{"formula": "Ca4Rh4SnSi2GeN4", "sg": "Pm", "xc": "GGA-PBEsol", "volume per atom [Å³/atom]": 16.4}